amorphous C73H27 at 2.692 g/cm³ by r²SCAN+rVV10 (remark: a learned potential made the glass) -> pressure P 19 GPa